the Σ9 (114)[1-10] symmetric tilt grain boundary in bcc V | r2SCAN meta-GGA | minimum V-V distance: 2.19 Å